Relaxed structures from a DFT study of interstitial Mo in MoSi2 (I4/mmm)

They can include metastable forms and reference structures, such as a clean host or a free molecule. Learned potentials proposed many of the starting structures, and made any amorphous part.

A periodic cell (100 Mo and 200 Si atoms), relaxed in r2SCAN:
300
Lattice="0 0 15.6363 0 -16.0089 0 16.0089 0 0" pbc="T T T"
Mo 0 -12.807 0
Mo 3.202 -12.807 0
Mo 6.404 -12.807 0
Mo 9.605 -12.807 0
Mo 12.807 -12.807 0
Mo 0 -9.605 0
Mo 3.202 -9.605 0
Mo 6.404 -9.605 0
Mo 9.605 -9.605 0
Mo 12.807 -9.605 0
Mo 0 -6.404 0
Mo 3.202 -6.404 0
Mo 6.404 -6.404 0
Mo 9.605 -6.404 0
Mo 12.807 -6.404 0
Mo 0 -3.202 0
Mo 3.202 -3.202 0
Mo 6.404 -3.202 0
Mo 9.605 -3.202 0
Mo 12.807 -3.202 0
Mo 0 0 0
Mo 3.202 0 0
Mo 6.404 0 0
Mo 9.605 0 0
Mo 12.807 0 0
Si 1.601 -14.408 1.289
Si 4.803 -14.408 1.289
Si 8.004 -14.408 1.289
Si 11.206 -14.408 1.289
Si 14.408 -14.408 1.289
Si 1.601 -11.206 1.289
Si 4.803 -11.206 1.289
Si 8.004 -11.206 1.289
Si 11.206 -11.206 1.289
Si 14.408 -11.206 1.289
Si 1.601 -8.004 1.289
Si 4.803 -8.004 1.289
Si 8.004 -8.004 1.289
Si 11.206 -8.004 1.289
Si 14.408 -8.004 1.289
Si 1.601 -4.803 1.289
Si 4.803 -4.803 1.289
Si 8.004 -4.803 1.289
Si 11.206 -4.803 1.289
Si 14.408 -4.803 1.289
Si 1.601 -1.601 1.289
Si 4.803 -1.601 1.289
Si 8.004 -1.601 1.289
Si 11.206 -1.601 1.289
Si 14.408 -1.601 1.289
Si 0 -12.807 2.621
Si 3.202 -12.807 2.621
Si 6.404 -12.807 2.621
Si 9.605 -12.807 2.621
Si 12.807 -12.807 2.621
Si 0 -9.605 2.621
Si 3.202 -9.605 2.621
Si 6.404 -9.605 2.621
Si 9.605 -9.605 2.621
Si 12.807 -9.605 2.621
Si 0 -6.404 2.621
Si 3.202 -6.404 2.621
Si 6.404 -6.404 2.621
Si 9.605 -6.404 2.621
Si 12.807 -6.404 2.621
Si 0 -3.202 2.621
Si 3.202 -3.202 2.621
Si 6.404 -3.202 2.621
Si 9.605 -3.202 2.621
Si 12.807 -3.202 2.621
Si 0 0 2.621
Si 3.202 0 2.621
Si 6.404 0 2.621
Si 9.605 0 2.621
Si 12.807 0 2.621
Mo 1.601 -14.408 3.909
Mo 4.803 -14.408 3.909
Mo 8.004 -14.408 3.909
Mo 11.206 -14.408 3.909
Mo 14.408 -14.408 3.909
Mo 1.601 -11.206 3.909
Mo 4.803 -11.206 3.909
Mo 8.004 -11.206 3.909
Mo 11.206 -11.206 3.909
Mo 14.408 -11.206 3.909
Mo 1.601 -8.004 3.909
Mo 4.803 -8.004 3.909
Mo 8.004 -8.004 3.909
Mo 11.206 -8.004 3.909
Mo 14.408 -8.004 3.909
Mo 1.601 -4.803 3.909
Mo 4.803 -4.803 3.909
Mo 8.004 -4.803 3.909
Mo 11.206 -4.803 3.909
Mo 14.408 -4.803 3.909
Mo 1.601 -1.601 3.909
Mo 4.803 -1.601 3.909
Mo 8.004 -1.601 3.909
Mo 11.206 -1.601 3.909
Mo 14.408 -1.601 3.909
Si 0 -12.807 5.198
Si 3.202 -12.807 5.198
Si 6.404 -12.807 5.198
Si 9.605 -12.807 5.198
Si 12.807 -12.807 5.198
Si 0 -9.605 5.198
Si 3.202 -9.605 5.198
Si 6.404 -9.605 5.198
Si 9.605 -9.605 5.198
Si 12.807 -9.605 5.198
Si 0 -6.404 5.198
Si 3.202 -6.404 5.198
Si 6.404 -6.404 5.198
Si 9.605 -6.404 5.198
Si 12.807 -6.404 5.198
Si 0 -3.202 5.198
Si 3.202 -3.202 5.198
Si 6.404 -3.202 5.198
Si 9.605 -3.202 5.198
Si 12.807 -3.202 5.198
Si 0 0 5.198
Si 3.202 0 5.198
Si 6.404 0 5.198
Si 9.605 0 5.198
Si 12.807 0 5.198
Si 1.601 -14.408 6.53
Si 4.803 -14.408 6.53
Si 8.004 -14.408 6.53
Si 11.206 -14.408 6.53
Si 14.408 -14.408 6.53
Si 1.601 -11.206 6.53
Si 4.803 -11.206 6.53
Si 8.004 -11.206 6.53
Si 11.206 -11.206 6.53
Si 14.408 -11.206 6.53
Si 1.601 -8.004 6.53
Si 4.803 -8.004 6.53
Si 8.004 -8.004 6.53
Si 11.206 -8.004 6.53
Si 14.408 -8.004 6.53
Si 1.601 -4.803 6.53
Si 4.803 -4.803 6.53
Si 8.004 -4.803 6.53
Si 11.206 -4.803 6.53
Si 14.408 -4.803 6.53
Si 1.601 -1.601 6.53
Si 4.803 -1.601 6.53
Si 8.004 -1.601 6.53
Si 11.206 -1.601 6.53
Si 14.408 -1.601 6.53
Mo 0 -12.807 7.818
Mo 3.202 -12.807 7.818
Mo 6.404 -12.807 7.818
Mo 9.605 -12.807 7.818
Mo 12.807 -12.807 7.818
Mo 0 -9.605 7.818
Mo 3.202 -9.605 7.818
Mo 6.404 -9.605 7.818
Mo 9.605 -9.605 7.818
Mo 12.807 -9.605 7.818
Mo 0 -6.404 7.818
Mo 3.202 -6.404 7.818
Mo 6.404 -6.404 7.818
Mo 9.605 -6.404 7.818
Mo 12.807 -6.404 7.818
Mo 0 -3.202 7.818
Mo 3.202 -3.202 7.818
Mo 6.404 -3.202 7.818
Mo 9.605 -3.202 7.818
Mo 12.807 -3.202 7.818
Mo 0 0 7.818
Mo 3.202 0 7.818
Mo 6.404 0 7.818
Mo 9.605 0 7.818
Mo 12.807 0 7.818
Si 1.601 -14.408 9.107
Si 4.803 -14.408 9.107
Si 8.004 -14.408 9.107
Si 11.206 -14.408 9.107
Si 14.408 -14.408 9.107
Si 1.601 -11.206 9.107
Si 4.803 -11.206 9.107
Si 8.004 -11.206 9.107
Si 11.206 -11.206 9.107
Si 14.408 -11.206 9.107
Si 1.601 -8.004 9.107
Si 4.803 -8.004 9.107
Si 8.004 -8.004 9.107
Si 11.206 -8.004 9.107
Si 14.408 -8.004 9.107
Si 1.601 -4.803 9.107
Si 4.803 -4.803 9.107
Si 8.004 -4.803 9.107
Si 11.206 -4.803 9.107
Si 14.408 -4.803 9.107
Si 1.601 -1.601 9.107
Si 4.803 -1.601 9.107
Si 8.004 -1.601 9.107
Si 11.206 -1.601 9.107
Si 14.408 -1.601 9.107
Si 0 -12.807 10.439
Si 3.202 -12.807 10.439
Si 6.404 -12.807 10.439
Si 9.605 -12.807 10.439
Si 12.807 -12.807 10.439
Si 0 -9.605 10.439
Si 3.202 -9.605 10.439
Si 6.404 -9.605 10.439
Si 9.605 -9.605 10.439
Si 12.807 -9.605 10.439
Si 0 -6.404 10.439
Si 3.202 -6.404 10.439
Si 6.404 -6.404 10.439
Si 9.605 -6.404 10.439
Si 12.807 -6.404 10.439
Si 0 -3.202 10.439
Si 3.202 -3.202 10.439
Si 6.404 -3.202 10.439
Si 9.605 -3.202 10.439
Si 12.807 -3.202 10.439
Si 0 0 10.439
Si 3.202 0 10.439
Si 6.404 0 10.439
Si 9.605 0 10.439
Si 12.807 0 10.439
Mo 1.601 -14.408 11.727
Mo 4.803 -14.408 11.727
Mo 8.004 -14.408 11.727
Mo 11.206 -14.408 11.727
Mo 14.408 -14.408 11.727
Mo 1.601 -11.206 11.727
Mo 4.803 -11.206 11.727
Mo 8.004 -11.206 11.727
Mo 11.206 -11.206 11.727
Mo 14.408 -11.206 11.727
Mo 1.601 -8.004 11.727
Mo 4.803 -8.004 11.727
Mo 8.004 -8.004 11.727
Mo 11.206 -8.004 11.727
Mo 14.408 -8.004 11.727
Mo 1.601 -4.803 11.727
Mo 4.803 -4.803 11.727
Mo 8.004 -4.803 11.727
Mo 11.206 -4.803 11.727
Mo 14.408 -4.803 11.727
Mo 1.601 -1.601 11.727
Mo 4.803 -1.601 11.727
Mo 8.004 -1.601 11.727
Mo 11.206 -1.601 11.727
Mo 14.408 -1.601 11.727
Si 0 -12.807 13.016
Si 3.202 -12.807 13.016
Si 6.404 -12.807 13.016
Si 9.605 -12.807 13.016
Si 12.807 -12.807 13.016
Si 0 -9.605 13.016
Si 3.202 -9.605 13.016
Si 6.404 -9.605 13.016
Si 9.605 -9.605 13.016
Si 12.807 -9.605 13.016
Si 0 -6.404 13.016
Si 3.202 -6.404 13.016
Si 6.404 -6.404 13.016
Si 9.605 -6.404 13.016
Si 12.807 -6.404 13.016
Si 0 -3.202 13.016
Si 3.202 -3.202 13.016
Si 6.404 -3.202 13.016
Si 9.605 -3.202 13.016
Si 12.807 -3.202 13.016
Si 0 0 13.016
Si 3.202 0 13.016
Si 6.404 0 13.016
Si 9.605 0 13.016
Si 12.807 0 13.016
Si 1.601 -14.408 14.348
Si 4.803 -14.408 14.348
Si 8.004 -14.408 14.348
Si 11.206 -14.408 14.348
Si 14.408 -14.408 14.348
Si 1.601 -11.206 14.348
Si 4.803 -11.206 14.348
Si 8.004 -11.206 14.348
Si 11.206 -11.206 14.348
Si 14.408 -11.206 14.348
Si 1.601 -8.004 14.348
Si 4.803 -8.004 14.348
Si 8.004 -8.004 14.348
Si 11.206 -8.004 14.348
Si 14.408 -8.004 14.348
Si 1.601 -4.803 14.348
Si 4.803 -4.803 14.348
Si 8.004 -4.803 14.348
Si 11.206 -4.803 14.348
Si 14.408 -4.803 14.348
Si 1.601 -1.601 14.348
Si 4.803 -1.601 14.348
Si 8.004 -1.601 14.348
Si 11.206 -1.601 14.348
Si 14.408 -1.601 14.348

A periodic cell (101 Mo and 200 Si atoms), relaxed in r2SCAN:
301
Lattice="0 0 15.6363 0 -16.0089 0 16.0089 0 0" pbc="T T T"
Mo 0.03 -9.609 0.04
Mo 3.218 -9.597 0.001
Mo 6.404 -9.598 0
Mo 9.59 -9.597 0.001
Mo 12.777 -9.609 0.04
Mo 6.404 -6.397 -0.001
Si 14.408 -14.556 1.213
Si 1.673 -14.448 1.266
Si 4.82 -14.418 1.281
Si 7.987 -14.418 1.281
Si 11.134 -14.448 1.266
Si 1.674 -11.234 1.258
Si 4.823 -11.21 1.283
Si 7.984 -11.21 1.283
Si 11.134 -11.234 1.258
Si 1.65 -7.952 1.272
Si 4.816 -7.99 1.286
Si 7.991 -7.99 1.286
Si 11.157 -7.952 1.272
Si 14.408 -7.686 1.259
Si 1.614 -4.782 1.286
Si 4.809 -4.794 1.286
Si 7.999 -4.794 1.286
Si 11.193 -4.782 1.286
Si 14.408 -4.761 1.288
Si 1.609 -1.6 1.281
Si 4.811 -1.609 1.285
Si 7.996 -1.609 1.285
Si 11.198 -1.6 1.281
Si 14.408 -1.602 1.274
Mo 14.408 -12.158 1.37
Si 14.408 -9.858 1.884
Si 0.016 -16.002 2.612
Si 12.791 -16.002 2.612
Si 3.257 -12.816 2.622
Si 6.404 -12.811 2.623
Si 9.55 -12.816 2.622
Si 3.269 -9.595 2.628
Si 6.404 -9.597 2.625
Si 9.538 -9.595 2.628
Si 0.039 -6.367 2.646
Si 3.225 -6.381 2.627
Si 6.404 -6.39 2.624
Si 9.582 -6.381 2.627
Si 12.769 -6.367 2.646
Si 0.006 -3.187 2.622
Si 3.208 -3.195 2.623
Si 6.404 -3.199 2.621
Si 9.599 -3.195 2.623
Si 12.801 -3.187 2.622
Si 3.224 -0.011 2.62
Si 6.404 -0.009 2.62
Si 9.584 -0.011 2.62
Si 0.231 -12.806 2.718
Si 12.576 -12.806 2.718
Si 0.412 -9.593 2.713
Si 12.395 -9.593 2.713
Mo 14.408 -14.335 3.846
Mo 1.634 -14.414 3.914
Mo 4.813 -14.417 3.913
Mo 7.994 -14.417 3.913
Mo 11.173 -14.414 3.914
Mo 4.819 -11.203 3.917
Mo 7.989 -11.203 3.917
Mo 1.646 -7.965 3.943
Mo 4.811 -7.99 3.916
Mo 7.996 -7.99 3.916
Mo 11.161 -7.965 3.943
Mo 14.408 -7.987 3.875
Mo 1.608 -4.792 3.913
Mo 4.807 -4.794 3.912
Mo 8 -4.794 3.912
Mo 11.199 -4.792 3.913
Mo 14.408 -4.789 3.908
Mo 1.605 -1.594 3.906
Mo 4.807 -1.604 3.91
Mo 8.001 -1.604 3.91
Mo 11.203 -1.594 3.906
Mo 14.408 -1.577 3.901
Mo 1.688 -11.21 3.959
Mo 11.119 -11.21 3.959
Mo 14.408 -11.133 4.021
Si -0.001 -15.988 5.184
Si 12.808 -15.988 5.184
Si 0.011 -12.778 5.226
Si 3.248 -12.826 5.222
Si 6.404 -12.813 5.205
Si 9.559 -12.826 5.222
Si 12.796 -12.778 5.226
Si 0.009 -9.592 5.238
Si 3.249 -9.586 5.23
Si 6.404 -9.597 5.207
Si 9.558 -9.586 5.23
Si 12.799 -9.592 5.238
Si 3.231 -6.371 5.218
Si 6.404 -6.388 5.206
Si 9.577 -6.371 5.218
Si 12.809 -6.398 5.205
Si 16.007 -6.398 5.205
Si 0.001 -3.191 5.195
Si 3.205 -3.193 5.201
Si 6.404 -3.197 5.201
Si 9.603 -3.193 5.201
Si 12.807 -3.191 5.195
Si 3.22 -0.013 5.204
Si 6.404 -0.007 5.201
Si 9.587 -0.013 5.204
Si 1.611 -14.408 6.533
Si 4.812 -14.416 6.538
Si 7.995 -14.416 6.538
Si 11.196 -14.408 6.533
Si 14.408 -14.403 6.516
Si 4.814 -11.204 6.543
Si 7.993 -11.204 6.543
Si 4.812 -7.991 6.544
Si 7.995 -7.991 6.544
Si 14.408 -7.992 6.54
Si 1.6 -4.796 6.534
Si 4.807 -4.792 6.538
Si 8 -4.792 6.538
Si 11.207 -4.796 6.534
Si 14.408 -4.793 6.531
Si 1.599 -1.595 6.526
Si 4.806 -1.605 6.533
Si 8.002 -1.605 6.533
Si 11.208 -1.595 6.526
Si 14.408 -1.593 6.521
Si 1.625 -11.199 6.554
Si 11.183 -11.199 6.554
Si 14.408 -11.194 6.56
Si 1.614 -7.991 6.55
Si 11.193 -7.991 6.55
Mo 0 -16.002 7.803
Mo 12.807 -16.002 7.803
Mo 0.005 -12.805 7.818
Mo 3.212 -12.809 7.823
Mo 6.404 -12.809 7.821
Mo 9.595 -12.809 7.823
Mo 12.802 -12.805 7.818
Mo 0.009 -9.593 7.832
Mo 3.212 -9.597 7.829
Mo 6.404 -9.598 7.824
Mo 9.596 -9.597 7.829
Mo 12.799 -9.593 7.832
Mo -0.001 -6.399 7.821
Mo 3.205 -6.395 7.827
Mo 6.404 -6.395 7.824
Mo 9.602 -6.395 7.827
Mo 12.808 -6.399 7.821
Mo 3.201 -3.2 7.816
Mo 6.404 -3.201 7.819
Mo 9.606 -3.2 7.816
Mo 12.809 -3.197 7.813
Mo 16.007 -3.197 7.813
Mo 3.206 -0.004 7.815
Mo 6.404 -0.006 7.817
Mo 9.601 -0.004 7.815
Si 1.608 -14.41 9.1
Si 4.808 -14.413 9.106
Si 8 -14.413 9.106
Si 11.199 -14.41 9.1
Si 14.408 -14.408 9.1
Si 1.608 -11.205 9.112
Si 4.808 -11.204 9.111
Si 7.999 -11.204 9.111
Si 11.199 -11.205 9.112
Si 14.408 -11.205 9.119
Si 1.604 -8 9.117
Si 4.806 -7.997 9.114
Si 8.001 -7.997 9.114
Si 11.203 -8 9.117
Si 14.408 -8.004 9.116
Si 1.6 -4.799 9.106
Si 4.802 -4.798 9.109
Si 8.005 -4.798 9.109
Si 11.207 -4.799 9.106
Si 14.408 -4.799 9.105
Si 1.601 -1.6 9.098
Si 4.803 -1.604 9.103
Si 8.004 -1.604 9.103
Si 11.207 -1.6 9.098
Si 14.408 -1.597 9.096
Si 0.007 -12.814 10.437
Si 3.21 -12.81 10.434
Si 6.404 -12.809 10.435
Si 9.598 -12.81 10.434
Si 12.8 -12.814 10.437
Si 0.001 -9.61 10.449
Si 3.206 -9.603 10.441
Si 6.404 -9.601 10.44
Si 9.601 -9.603 10.441
Si 12.807 -9.61 10.449
Si 0 -6.404 10.443
Si 3.202 -6.401 10.442
Si 6.404 -6.4 10.44
Si 9.605 -6.401 10.442
Si 12.807 -6.404 10.443
Si 0.001 -3.201 10.432
Si 3.202 -3.203 10.433
Si 6.404 -3.205 10.434
Si 9.605 -3.204 10.433
Si 12.806 -3.201 10.432
Si 0.002 -0.002 10.425
Si 3.208 -0.008 10.425
Si 6.404 -0.007 10.431
Si 9.599 -0.008 10.425
Si 12.805 -0.002 10.425
Mo 1.623 -14.428 11.699
Mo 4.81 -14.416 11.717
Mo 7.997 -14.416 11.717
Mo 11.184 -14.428 11.699
Mo 14.408 -14.42 11.702
Mo 1.615 -11.2 11.716
Mo 4.809 -11.204 11.723
Mo 7.999 -11.204 11.723
Mo 11.192 -11.2 11.716
Mo 1.6 -8.004 11.735
Mo 4.805 -8 11.727
Mo 8.003 -8 11.727
Mo 11.207 -8.004 11.735
Mo 14.408 -8.015 11.747
Mo 1.601 -4.802 11.724
Mo 4.803 -4.802 11.725
Mo 8.004 -4.802 11.725
Mo 11.206 -4.802 11.724
Mo 14.408 -4.804 11.727
Mo 1.605 -1.608 11.716
Mo 4.807 -1.609 11.717
Mo 8 -1.609 11.717
Mo 11.203 -1.608 11.716
Mo 14.408 -1.605 11.717
Mo 14.408 -11.223 11.759
Si 0.03 -12.835 12.998
Si 3.22 -12.814 12.997
Si 6.404 -12.81 13.007
Si 9.587 -12.814 12.997
Si 12.777 -12.835 12.998
Si 0.01 -9.625 13.025
Si 3.212 -9.604 13.011
Si 6.404 -9.602 13.012
Si 9.595 -9.604 13.011
Si 12.797 -9.625 13.025
Si 0.005 -6.399 13.012
Si 3.204 -6.402 13.012
Si 6.404 -6.4 13.012
Si 9.603 -6.402 13.012
Si 12.802 -6.399 13.012
Si 0.002 -3.199 13.006
Si 3.209 -3.202 13.004
Si 6.404 -3.205 13.006
Si 9.599 -3.202 13.004
Si 12.806 -3.199 13.006
Si 0.005 -0.01 12.994
Si 3.221 -0.017 12.995
Si 6.404 -0.009 13.003
Si 9.587 -0.017 12.995
Si 12.802 -0.01 12.994
Si 1.666 -14.465 14.288
Si 11.141 -14.465 14.288
Si 4.816 -14.421 14.334
Si 7.991 -14.421 14.334
Si 14.408 -14.405 14.31
Si 1.634 -11.211 14.32
Si 4.814 -11.207 14.341
Si 7.993 -11.207 14.341
Si 11.173 -11.211 14.32
Si 1.612 -8.005 14.346
Si 4.809 -7.998 14.344
Si 7.998 -7.998 14.344
Si 11.195 -8.005 14.346
Si 14.408 -8.008 14.346
Si 1.619 -4.784 14.335
Si 4.807 -4.798 14.341
Si 8 -4.798 14.341
Si 11.188 -4.784 14.335
Si 14.408 -4.785 14.336
Si 1.618 -1.613 14.332
Si 4.812 -1.61 14.337
Si 7.995 -1.61 14.337
Si 11.189 -1.613 14.332
Si 14.408 -1.602 14.335
Si 14.408 -11.249 14.395
Mo 0.218 -12.904 15.512
Mo 12.589 -12.904 15.512
Mo 3.257 -12.815 15.634
Mo 6.404 -12.812 15.63
Mo 9.55 -12.815 15.634
Mo 0.02 -6.383 15.629
Mo 3.209 -6.392 15.634
Mo 9.598 -6.392 15.634
Mo 12.788 -6.383 15.629
Mo 0.005 -3.201 15.631
Mo 3.208 -3.201 15.632
Mo 6.404 -3.203 15.632
Mo 9.599 -3.201 15.632
Mo 12.803 -3.201 15.631
Mo 0.017 -0.02 15.618
Mo 3.224 -0.021 15.624
Mo 6.404 -0.01 15.63
Mo 9.584 -0.021 15.624
Mo 12.791 -0.02 15.618

A periodic cell (101 Mo and 200 Si atoms), relaxed in r2SCAN:
301
Lattice="0 0 15.6363 0 -16.0089 0 16.0089 0 0" pbc="T T T"
Mo 3.179 -15.979 0
Mo 6.388 -15.996 0
Mo 3.185 -12.726 0.001
Mo 0.081 -9.622 0.001
Mo 9.626 -9.607 -0.001
Mo 12.837 -9.628 0
Mo 9.618 -6.404 -0.001
Mo 12.819 -6.419 0
Mo 3.2 -3.181 -0.001
Mo 6.402 -3.189 -0.001
Si 14.251 -14.565 1.111
Si 2.199 -10.608 1.18
Si 1.561 -14.435 1.258
Si 4.786 -14.387 1.287
Si 7.991 -14.407 1.284
Si 11.169 -14.43 1.283
Si 4.875 -11.178 1.276
Si 8.015 -11.198 1.285
Si 11.2 -11.212 1.282
Si 14.38 -11.246 1.258
Si 8.03 -7.993 1.285
Si 11.222 -8.013 1.287
Si 14.428 -8.021 1.287
Si 1.629 -7.932 1.276
Si 4.875 -7.932 1.272
Si 1.609 -4.791 1.285
Si 4.814 -4.777 1.285
Si 8.017 -4.79 1.287
Si 11.209 -4.816 1.286
Si 14.409 -4.816 1.284
Si 1.595 -1.607 1.282
Si 4.794 -1.585 1.287
Si 7.991 -1.598 1.286
Si 11.174 -1.633 1.286
Si 14.386 -1.638 1.283
Mo 0.8 -12.007 1.954
Si 3.181 -15.992 2.621
Si 6.388 -16 2.621
Si 6.41 -12.801 2.627
Si 9.594 -12.815 2.623
Si 12.735 -12.835 2.633
Si 6.441 -9.583 2.625
Si 9.619 -9.606 2.624
Si 12.824 -9.626 2.621
Si 0.006 -6.397 2.627
Si 3.224 -6.366 2.625
Si 6.436 -6.371 2.623
Si 9.619 -6.406 2.622
Si 12.816 -6.419 2.621
Si 3.201 -3.188 2.624
Si 6.401 -3.188 2.622
Si 9.593 -3.214 2.621
Si 12.796 -3.227 2.623
Si 16.001 -3.213 2.623
Si 12.735 -0.072 2.636
Si 15.98 -0.072 2.633
Si 9.58 -0.011 2.623
Si 15.411 -13.404 2.728
Si 3.229 -12.767 2.65
Si 0.04 -9.578 2.65
Si 3.359 -9.448 2.798
Mo 1.52 -14.391 3.907
Mo 4.773 -14.385 3.908
Mo 7.984 -14.406 3.909
Mo 11.168 -14.431 3.913
Mo 14.425 -11.287 3.908
Mo 4.832 -11.177 3.919
Mo 8.015 -11.201 3.91
Mo 11.221 -11.218 3.91
Mo 1.63 -7.975 3.919
Mo 8.023 -7.995 3.911
Mo 11.222 -8.016 3.908
Mo 14.431 -8.034 3.908
Mo 4.858 -7.949 3.934
Mo 1.605 -4.792 3.91
Mo 4.812 -4.784 3.911
Mo 8.011 -4.796 3.911
Mo 11.207 -4.815 3.909
Mo 14.409 -4.823 3.909
Mo 1.589 -1.586 3.91
Mo 4.79 -1.585 3.908
Mo 7.992 -1.599 3.909
Mo 11.175 -1.632 3.915
Mo 14.385 -1.639 3.913
Mo 14.223 -14.593 4.082
Mo 1.736 -11.071 4.064
Si 3.182 -15.992 5.194
Si 6.391 -16.004 5.197
Si 0.019 -12.788 5.22
Si 3.208 -12.783 5.235
Si 6.408 -12.8 5.202
Si 9.598 -12.813 5.2
Si 12.769 -12.834 5.238
Si 0.024 -9.599 5.235
Si 6.437 -9.586 5.213
Si 9.615 -9.604 5.198
Si 12.824 -9.625 5.194
Si 0.006 -6.399 5.202
Si 3.221 -6.37 5.213
Si 6.436 -6.371 5.212
Si 9.617 -6.406 5.198
Si 12.812 -6.415 5.197
Si 3.203 -3.192 5.198
Si 6.401 -3.19 5.198
Si 9.593 -3.214 5.201
Si 12.793 -3.226 5.205
Si 16.002 -3.209 5.2
Si 9.581 -0.013 5.205
Si 15.982 -0.038 5.238
Si 3.275 -9.532 5.29
Si 12.699 -0.108 5.263
Si 1.585 -14.414 6.537
Si 4.798 -14.404 6.535
Si 7.996 -14.409 6.534
Si 11.185 -14.419 6.548
Si 8.012 -11.205 6.534
Si 11.202 -11.209 6.537
Si 14.401 -11.221 6.537
Si 8.02 -7.997 6.536
Si 11.216 -8.012 6.53
Si 14.412 -8.009 6.535
Si 1.602 -4.795 6.534
Si 4.81 -4.787 6.536
Si 8.011 -4.796 6.535
Si 11.205 -4.814 6.533
Si 14.406 -4.811 6.534
Si 1.598 -1.605 6.537
Si 4.795 -1.591 6.53
Si 7.993 -1.602 6.533
Si 14.396 -1.622 6.548
Si 14.383 -14.433 6.587
Si 1.615 -11.191 6.579
Si 4.824 -11.201 6.552
Si 1.606 -7.983 6.552
Si 4.837 -7.969 6.552
Si 11.17 -1.637 6.552
Mo 3.195 -16.004 7.816
Mo 6.395 -16.004 7.818
Mo 3.208 -12.81 7.832
Mo 6.405 -12.805 7.819
Mo 9.599 -12.81 7.819
Mo 12.791 -12.813 7.831
Mo 16.003 -12.813 7.821
Mo 3.225 -9.582 7.836
Mo 6.419 -9.595 7.821
Mo 9.613 -9.606 7.818
Mo 12.811 -9.612 7.816
Mo 16.006 -9.599 7.832
Mo 0.002 -6.402 7.819
Mo 3.212 -6.388 7.821
Mo 6.419 -6.388 7.824
Mo 9.613 -6.405 7.818
Mo 12.812 -6.412 7.818
Mo 3.201 -3.194 7.818
Mo 6.402 -3.194 7.818
Mo 9.597 -3.21 7.822
Mo 12.798 -3.218 7.823
Mo 16.006 -3.207 7.819
Mo 9.589 -0.009 7.823
Mo 12.779 -0.028 7.839
Mo 16.003 -0.015 7.831
Si 1.598 -14.41 9.108
Si 4.801 -14.406 9.109
Si 7.999 -14.41 9.108
Si 11.191 -14.417 9.112
Si 14.394 -14.421 9.113
Si 1.607 -11.2 9.115
Si 4.812 -11.201 9.109
Si 8.009 -11.204 9.107
Si 11.203 -11.207 9.108
Si 14.405 -11.209 9.108
Si 1.605 -7.994 9.109
Si 4.819 -7.988 9.11
Si 8.017 -7.998 9.106
Si 11.212 -8.007 9.105
Si 14.41 -8.006 9.109
Si 1.603 -4.797 9.107
Si 4.809 -4.79 9.106
Si 8.008 -4.798 9.107
Si 11.206 -4.811 9.108
Si 14.406 -4.808 9.108
Si 1.599 -1.604 9.108
Si 4.8 -1.595 9.105
Si 7.996 -1.601 9.108
Si 11.191 -1.615 9.114
Si 14.399 -1.616 9.112
Si 3.2 -16.007 10.436
Si 6.398 -16.006 10.44
Si 3.204 -12.804 10.436
Si 6.407 -12.806 10.436
Si 9.6 -12.809 10.438
Si 12.797 -12.812 10.436
Si 16.002 -12.813 10.429
Si 0.003 -9.603 10.436
Si 3.215 -9.591 10.432
Si 6.419 -9.596 10.433
Si 9.611 -9.603 10.437
Si 12.809 -9.607 10.436
Si 0.001 -6.4 10.437
Si 3.211 -6.388 10.433
Si 6.418 -6.389 10.43
Si 9.614 -6.403 10.437
Si 12.81 -6.409 10.44
Si 3.204 -3.196 10.437
Si 6.404 -3.193 10.437
Si 9.601 -3.206 10.437
Si 12.801 -3.214 10.439
Si 16.007 -3.207 10.438
Si 9.592 -0.006 10.439
Si 12.791 -0.016 10.435
Si 16.004 -0.009 10.436
Mo 1.604 -14.414 11.713
Mo 4.798 -14.401 11.728
Mo 7.997 -14.407 11.727
Mo 11.191 -14.418 11.723
Mo 14.385 -14.431 11.709
Mo 1.607 -11.2 11.724
Mo 4.818 -11.2 11.713
Mo 8.01 -11.203 11.725
Mo 11.205 -11.208 11.725
Mo 14.402 -11.203 11.713
Mo 1.607 -7.989 11.713
Mo 4.831 -7.976 11.706
Mo 8.021 -7.995 11.722
Mo 11.214 -8.009 11.727
Mo 14.415 -8.008 11.729
Mo 1.604 -4.797 11.725
Mo 4.811 -4.786 11.722
Mo 8.013 -4.794 11.722
Mo 11.208 -4.81 11.726
Mo 14.409 -4.81 11.727
Mo 1.599 -1.602 11.725
Mo 4.798 -1.592 11.726
Mo 7.997 -1.599 11.726
Mo 11.191 -1.616 11.721
Mo 14.398 -1.616 11.723
Si 3.198 -16.004 13.01
Si 6.394 -16.001 13.015
Si 3.208 -12.792 13.007
Si 6.407 -12.804 13.008
Si 9.598 -12.808 13.011
Si 12.786 -12.812 12.992
Si 15.994 -12.821 12.966
Si 0.015 -9.599 13.007
Si 3.227 -9.58 12.957
Si 6.425 -9.593 12.997
Si 9.614 -9.603 13.011
Si 12.812 -9.609 13.01
Si 0.003 -6.399 13.008
Si 3.213 -6.382 12.997
Si 6.44 -6.367 12.993
Si 9.617 -6.402 13.011
Si 12.815 -6.413 13.015
Si -0.001 -3.209 13.011
Si 3.203 -3.193 13.011
Si 6.405 -3.19 13.011
Si 9.599 -3.208 13.009
Si 12.8 -3.217 13.009
Si 9.59 -0.007 13.009
Si 12.772 -0.035 12.992
Si 16.004 -0.021 12.992
Si 14.334 -14.481 14.255
Si 1.577 -14.414 14.309
Si 7.995 -14.409 14.346
Si 11.173 -14.427 14.332
Si 1.582 -11.225 14.325
Si 4.841 -11.179 14.307
Si 8.012 -11.2 14.344
Si 11.201 -11.212 14.342
Si 14.402 -11.23 14.309
Si 1.627 -7.966 14.307
Si 8.028 -7.99 14.34
Si 11.218 -8.009 14.348
Si 4.911 -7.896 14.281
Si 1.607 -4.795 14.344
Si 4.816 -4.778 14.34
Si 8.017 -4.79 14.343
Si 11.209 -4.814 14.346
Si 14.407 -4.812 14.346
Si 1.594 -1.605 14.342
Si 4.798 -1.589 14.348
Si 7.993 -1.598 14.346
Si 11.174 -1.633 14.332
Si 14.389 -1.634 14.332
Si 4.786 -14.388 14.351
Si 14.428 -8.021 14.351
Mo 15.874 -12.942 15.481
Mo 3.387 -9.42 15.462
Mo 6.388 -12.795 15.635
Mo 9.595 -12.812 15.634
Mo 12.777 -12.836 15.625
Mo 6.441 -9.582 15.632
Mo 0.011 -6.418 15.635
Mo 3.225 -6.365 15.632
Mo 6.435 -6.372 15.63
Mo 9.599 -3.208 15.634
Mo 12.798 -3.22 15.633
Mo 16.004 -3.212 15.634
Mo 12.752 -0.055 15.611
Mo 9.587 -0.009 15.633
Mo 15.979 -0.029 15.625
